With harmonic transition-state theory on optB88-vdW//rev-vdW-DF2, we obtain for dissociation of adsorbed Ru(CH2CHCHCH2) into Ru* and CH2CHCHCH2* on Ru(10-15) (remark: the same calculation in rev-vdW-DF2 missed its lab check on barriers) a log10(k_f/s⁻¹) at 200 °C of 5.0, a log10(k_f/s⁻¹) at 300 °C of 6.4, a log10(k_f/s⁻¹) at 400 °C of 7.4 and a log10(k_rev/s⁻¹) at 300 °C, per site at unit coverages of 5.1.

With RPBE, we obtain for Si at the Mo/TiN coincidence phase boundary, (110) plane of Mo against the N-terminated (111) plane of TiN (one solute atom per 0.98 nm², matched at 14:13 surface cells, rotated by 0.8°, TiN strained by 0.2% and -2.7%) (remark: not checked against measurements; an idealized interface, with no sites tried inside the TiN) a ΔE_seg for the most stable segregation site, bulk Mo substitutional reference (negative = attractive) of -0.24 eV.

Calculations on Ruddlesden-Popper Sr4Ti3O10 ((001) film at +1% biaxial strain, space group Fmm2, the ideal Ruddlesden-Popper cell's axes a ≤ b, single domain at 0 K and fixed strain) with PBEsol (remark: the same calculation in r2SCAN+rVV10 missed its lab check; functionals disagree on whether it's polar; the cell is polar, so this may be a frozen ferroelectric's response; its symmetry isn't settled) yield a smallest principal value of the zero-frequency dielectric tensor of 35.1, a principal static dielectric constant ε_2 (ε_1 ≤ ε_2 ≤ ε_3) of 172 and a highest principal value of the static permittivity tensor of 333.

Calculations on the aqueous-phase complexation reaction Ta(SO4)(OH)3(H2O)2 + HSO4⁻ + H⁺ ⇌ Ta(SO4)2(OH)(H2O)3 + H2O (ligand, in any protonation state: sulfate) with PBE0-D3(BJ)/SMD//B3LYP-D4 with no outer waters and a literature proton hydration energy (remark: not checked against measurements, and ωB97M-V/SMD's mean absolute error on binding constants is 8.1 log units) yield a log K at 25 °C of -9.9.

With r2SCAN with HSE06 band edges, we obtain for a fluorine interstitial defect in ceria (CeO2) in Fm-3m, No. 225 (with chemical potentials relative to the elements of 0 eV for F) (remark: a lower state may be missing; the guest may have taken a host atom's site; not checked against measurements) a charge-state +3 formation energy (E_F at the VB maximum) of -4.24 eV and a charge-state +1 formation energy (E_F at the VB maximum) of -2.38 eV.

With ωB97M-V//ωB97X-D3(BJ), we obtain for the gas-phase dissociation GeCl2(NMe2)2⁺ → GeCl(NMe2)2⁺ + Cl (remark: not checked against measurements) a dissociation energy D_0 of 2.49 eV.

With ωB97M-V//PBE0-D3(BJ), we obtain for the gas-phase reaction SiH3(NHMe) → SiH2 + MeNH2 (remark: not checked against measurements) a ΔH_rxn at 298 K of 269.4 kJ/mol, a G(products) − G(reactants) at 298 K and 1 bar of 227 kJ/mol, a G(products) − G(reactants) at 500 K and 1 bar of 198 kJ/mol and a G(products) − G(reactants) at 700 K and 1 bar of 170 kJ/mol.

Calculations on a C atom (bonded to H and 2 C; one of 5 alike) of intact adsorbed aniline on hydroxylated monoclinic HfO2(-111), with 2.3 terminal OH and 2.3 bridging OH per nm² (coverage 0.76 per nm²) with r2SCAN ΔSCF on r2SCAN+rVV10 geometries (remark: its lab check passed, but had no case like this) yield a BE(C 1s) relative to E_vac of the surface prior to adsorption (single-line experimental calibration) of 289.86 eV.

With r2SCAN, we obtain for H interstitial in amorphous Ga2O3 (charge +1, as a hydroxyl whose O is bonded to Ga at 1.87 Å, Ga at 2.22 Å, with the next O 2.55 Å from H) (remark: a learned potential made the glass; this method's wavenumbers just missed their lab check) a harmonic ν(O-H) of 3711 cm^-1, a r(O–H) of 0.969 Å and a Bader charge of the hydrogen atom of 0.59 e.

With HSE06, we obtain for a sulfur–nickel defect pair (S_Si–Ni_i) in diamond cubic Si (net spin 0 μB at charge 0 and 1 μB at charge -1, in a metastable form at charge 0) (remark: it has rearranged away from the named sites; from an extrapolated curve; such barriers missed their lab check, and real ones can be far lower) a ΔE_b for electron capture, q = 0 (classical, from potential energy curves along the configuration coordinate) of 0.19 eV.

Calculations on Cr/InSe monolayer with one upper-face Se monovacancy (one Cr atom, no substrate) (at its deepest site) with r2SCAN+rVV10 yield a z (mid-plane of the sheet = 0) of -0.08 Å, a Q_B(Cr) of 0.50 e, a Hirshfeld atomic spin moment, Cr of 2.97 μB, a net magnetic moment (spin) of 2 μB, a d_min(Cr–In) of 2.64 Å and a d_min(Cr–Se) of 2.67 Å.

With ωB97M(2) with measured sublimation enthalpies and rev-vdW-DF2's formation energy of the solid, we obtain for the reaction Co(iPr-dad)2(g) + 2 SiHCl3(g) → CoSi(s) + SiCl4(g) + 4 CH3CHCH2(g) + 4 HCN(g) + 2 H2(g) + 2 HCl(g) (iPr-dad: 1,4-diisopropyl-1,4-diazabutadiene) (remark: the same calculation in ωB97M-V missed its lab check) a ΔH_r at 298 K of 6.88 eV.

Calculations on w-ZnO:Cd with Cd at 33.3% of cation sites (stress-free, one quasi-random Zn32Cd16O48 cell) with HSE06 on r2SCAN+rVV10 geometries (remark: this method missed its lab check) yield a calculated energy band gap (counting any defect levels) of 1.9 eV.

Calculations on an In atom (bonded to 5 O; 2.72 Å from the defect) at interstitial H (charge -1; as a hydroxyl; nearest metals In at 2.5 Å, Zn at 2.6 Å, In at 2.7 Å, In at 2.7 Å and In at 3.0 Å) in amorphous In-Ga-Zn-O (In:Ga:Zn = 4:1:1) with LAK on r2SCAN geometries (remark: such values missed their lab check, which had only other elements; a learned potential made the glass; it may ionize in a larger cell; metals trap two of the electrons, and in HSE06 such forms are almost never as stable as charge +1) yield a ¹¹⁵In quadrupolar coupling constant C_Q of -334 MHz.

Calculations on thermal ALD of Mo3Si on Si-terminated Mo3Si(110) from MoOCl4, then SiHCl3, then H2 (doses: 10 Pa for 2 s then 100 Pa for 10 s then 100 Pa for 10 s, with 5 s purges) with a mean-field microkinetic model on RPBE//rev-vdW-DF2 (worse than guessing on published processes) (remark: this model missed its lab check; some by-products' volatility is assumed; saturation is unsure, as dense layers rebuild the surface; etching; that may be false, as this functional puts deposition too far uphill; the amount may depend on the film's assumed reach; etching may be this functional's error) yield a net growth per cycle (GPC) of Mo at 100 °C of -1.0 atoms/nm², a net growth per cycle (GPC) of Si at 100 °C of -0.34 atoms/nm², a net growth per cycle (GPC) of Mo at 300 °C of -11 atoms/nm², a net growth per cycle (GPC) of Si at 300 °C of -3.8 atoms/nm², a net growth per cycle (GPC) of Mo at 400 °C of -11 atoms/nm² and a net growth per cycle (GPC) of Si at 400 °C of -3.8 atoms/nm².

With harmonic transition-state theory on r2SCAN+rVV10//rev-vdW-DF2, we obtain for the elementary step SiHBr3* → SiHBr2* + Br* on the Si-terminated (210) surface of TiSi (cell with b < c < a) (remark: the same calculation in rev-vdW-DF2 missed its lab check on barriers; it probably has a faster way to split) a log10(k_f/s⁻¹) at 200 °C of 10.2, a log10(k_f/s⁻¹) at 300 °C of 10.6, a log10(k_f/s⁻¹) at 400 °C of 10.9, a log10(k_rev/s⁻¹) at 300 °C, per site at unit coverages of 4.5 and a log10 of the fraction of gas-phase collisions with the surface that lead to reaction at 300 °C of 0.0.

Calculations on Ta on Sn's site in rutile SnO2 in P42/mnm (charge +1, no free-carrier scattering, 1e20 defects/cm³) with HSE06 (partly with r2SCAN force constants) + T-matrix and Boltzmann transport (remark: the same calculation in r2SCAN missed its lab check on dopants that give free carriers; the defect's scattering is probably a little low) yield an average phonon-defect scattering rate at 1.5 THz of 0.74 ns⁻¹, an average phonon-defect scattering rate at 2 THz of 6.0 ns⁻¹, an average phonon-defect scattering rate at 3 THz of 62 ns⁻¹, an average phonon-defect scattering rate at 4 THz of 42 ns⁻¹, an average phonon-defect scattering rate at 6 THz of 28 ns⁻¹ and an average phonon-defect scattering rate at 8 THz of 60 ns⁻¹.

With rev-vdW-DF2, we obtain for the reaction SiH4* → SiH3* + H* on Ni/Si-terminated NiSi(111) precovered with 1.9 acac per nm² (1.54 nm² cell, acac: acetylacetonate) (remark: not checked against measurements) a reaction energy E_rxn, non-interacting separate adsorbates of -1.02 eV.

Calculations on O_i in a-In-Ga-O (In:Ga = 1:5) (at a site where it rests at charge 0 as a peroxide ion, with O bonded to Ga at 1.94 Å, Ga at 1.95 Å, and O bonded to Ga at 1.94 Å) with HISS (remark: a learned potential made the glass; not checked against measurements, and a related check on crystals missed; a single hole may be bound too weakly; one site in one model; includes a lasting rearrangement of the glass) yield an E_CBM - E(2−/−) of 2.15 eV and an E(2−/−) - E_VBM of 1.63 eV.

With r2SCAN+rVV10 with HSE06 band edges, we obtain for silicon replacing antimony in orthorhombic Sb2Se3 (on the 4c site with 5 Se neighbours at a mean 2.84 Å, with the pure elements as reservoirs) (remark: a lower state may be missing; not checked against measurements) an E_form (E_F at midgap) of 0.36 eV and a ground-state defect charge for E_F − E_V = E_g/2 of 1 e.

With HSE06 (relaxed in HSE06), we obtain for an O vacancy holding one H in amorphous In-Ga-Zn oxide (In:Ga:Zn = 3:1:1) (Fermi level at the conduction band minimum, against ½O2 and ½H2) (remark: a learned potential made the glass; not checked against measurements) a root-mean-square deviation of the formation energy from its site average, charge +1 of 0.44 eV.

Calculations on HfO2 with the monoclinic P21/c structure and dual cation substitution by Gd (12.5%) and Nb (12.5%) (stress-free, one quasi-random Hf24Gd4Nb4O64 cell) with r2SCAN+rVV10 yield a Born effective charge Z* of Gd (average) of 3.98 e, a Born effective charge Z* of Hf (average) of 5.21 e, a Born effective charge Z* of Nb (average) of 6.20 e and a Born effective charge Z* of O (average) of -2.59 e.

With scalar-relativistic CCSD(T), we obtain for a two-atom system of uncharged Cu and Pb in free space (lowest electronic state found, classical scattering by the repulsive part of the potential, by centre-of-mass energy) (remark: not checked against measurements) a transport cross section at 100 eV of 4.72 Å² and a transport cross section at 300 eV of 3.08 Å².

With PBEsol ΔSCF on r2SCAN geometries, we obtain for a carbon–oxygen defect pair (C_Si–O_N) in β-Si3N4 (charge +1, on the N site with 3 Si at 1.73 Å, atom: O with 2 Si at 1.64 to 1.65 Å, part of the defect) (remark: such values missed their lab check) an O 1s XPS chemical shift vs. O on the N site (q = +1) of -1.91 eV.